Computed values

Formula, Space group, Case, Method, Remark, Result, expt.
MgSc2S4, Fd-3m, interstitial S, r2SCAN with HSE06 band edges, -, emission linewidth at 300 K for electron capture by the +1 charge state 0.41 eV, -
tetragonal SrBe₂N₂, #140, point defect V_Be, r2SCAN with HSE06 band edges, -, number of unpaired electrons in the +4 charge state 0.00; number of unpaired electrons in the +3 charge state 1; number of unpaired electrons in the +2 charge state 0.00; number of unpaired electrons in the 0 charge state 2; number of unpaired electrons in the -1 charge state 1; number of unpaired electrons in the -2 charge state 0.00, -
PtSe2, R-3m, "(0001) surface, ending in Se over Pt, from the bulk band edges", HSE06, -, ionisation energy 5.40 eV, -
AlSb, F-43m, "(100) surface, ending in half a plane of Al over Sb, from the bulk band edges", HSE06, -, ionisation energy 5.25 eV, AlSb (F-43m): ionisation energy = 5.2 eV
cuspidine-type Pr₄Ga₂O₉, -, "point defect Si_Ga, crystallographic site 4e, x/a = 0.28, y/b = 0.69, z/c = 0.87", r2SCAN with HSE06 band edges, -, number of unpaired electrons in the +1 charge state 0.00; number of unpaired electrons in the 0 charge state 1, -
trigonal Y₂O₂S, -, "point defect O_S, under the most favorable growth conditions for the defect", r2SCAN with HSE06 band edges, -, midgap formation energy 1.13 eV, -
(101)-oriented orthorhombic Sr₂Ge surface, #62, "Sr-terminated, with SrGe beneath, from the bulk band edges", HSE06, -, electron affinity (EA) 1.71 eV, -
(110)-oriented cubic InGa₇As₈ surface, #216, "Ga₄As₄-terminated, with InGa₃As₄ beneath, from the bulk band edges", HSE06, -, ionisation energy 5.29 eV, -
orthorhombic MgCd₃O₄, #47, point defect Cdᵢ, r2SCAN with HSE06 band edges, further charges may be stable, trap level Et − Ev (+1/+2) 1.27 eV; trap depth Ec − Et (+1/+2) 0.01 eV; trap depth Ec − Et (0/+1) 0.00 eV, -
monoclinic Ca₅Ge₄, #12, "pair of Ca_Ge and Ge_Ca antisite defects, charge: 0", r²SCAN, -, total energy change on exchanging the positions of two nearby atoms 2.98 eV, -
MgTe0.25Se0.75, P63mc, random alloy, HSE06, -, bandgap calculated with spin–orbit coupling (SOC) 3.00 eV, -
(10-11)-oriented rhombohedral NaLuS₂ surface, #166, "terminated by half a layer of Na, with S beneath", r²SCAN, -, surface energy 0.79 J/m^2, -
triclinic Hf₂ON₂, #1, "point defect Tb_Hf, crystallographic site 1a located at 0.3, 0.04, 0.75", r2SCAN with HSE06 band edges, further charges may be stable; 4f levels left out, trap level Et − Ev (-1/0) 0.41 eV; trap depth Ec − Et (-1/0) 2.74 eV, -
(10-12)-oriented trigonal Sc₃AsP₂ surface, #164, "Sc₃AsP₂-terminated, with Sc₃AsP₂ beneath", r²SCAN, -, azimuthally averaged tensile surface stress 1.8 N/m, -
hexagonal ScTe, #194, -, r²SCAN, -, formation energy -1.32 eV atom⁻¹, -
tetragonal CuIn₂PS₂, #119, point defect Ni_Cu, r2SCAN with HSE06 band edges, -, trap level Et − Ev (0/+1) 0.84 eV; trap depth Ec − Et (0/+1) 0.14 eV, -
SrAl₁.₅Ga₂.₅O₇, #15, disordered solid solution, r²SCAN, -, formation energy -2.68 eV atom⁻¹, -
hexagonal La₂O₃, -, "hydrogen interstitial migration, charge state -1", RPA+ on HSE06's orbitals, this method missed its lab check, E_mig (within the (0 0 1) plane) 1.36 eV, -
wurtzite ZnO, P63mc, Mg on Zn's site next to a vacancy of O, HSE06, shallow levels aren't counted, q_max (most positive stable charge) 2 e; lowest charge at which the defect is stable 0 e, -
monoclinic Sr₂TiO(PO₄)₂, #9, point defect Sr_Ti, r2SCAN with HSE06 band edges, -, trap level Et − Ev (-2/-1) 1.42 eV; trap depth Ec − Et (-2/-1) 3.12 eV, -
orthorhombic GeO, #29, "point defect S_O, under the most favorable growth conditions for the defect", r2SCAN+rVV10 with HSE06 band edges, further charges may be stable, formation energy E_f of the defect with charge 0 for a Fermi level at the top of the valence band 0.61 eV; formation energy E_f of the defect with charge -2 for a Fermi level at the top of the valence band 5.08 eV, -
cubic Ca₃In₂Si₃O₁₂, #230, point defect N_O, HSE06, -, trap level Et − Ev (+1/+2) 1.28 eV; trap depth Ec − Et (+1/+2) 4.38 eV; trap level Et − Ev (0/+1) 2.14 eV; trap depth Ec − Et (0/+1) 3.53 eV; trap level Et − Ev (-1/0) 2.91 eV; trap depth Ec − Et (-1/0) 2.75 eV, -
TlBiTe2, R-3m, "interstitial Bi, in the growth that favours it most", r2SCAN+rVV10 with HSE06 band edges, further charges may be stable, midgap formation energy 1.96 eV, -
Sr2RhTaO6, I4/m, "O vacancy, site 8h at 0.22 0.29 0", r2SCAN with HSE06 band edges, further charges may be stable, number of unpaired electrons in the +2 charge state 0.00; number of unpaired electrons in the +1 charge state 1; number of unpaired electrons in the 0 charge state 0.00, -